[r²SCAN] CsSrH2F (P4/mmm), at 0.5 GPa (remark: without LO-TO splitting): highest zone-center phonon frequency = 1086 cm⁻¹
[r²SCAN] AlP (P-6m2): volume = 16.6 Å³ per atom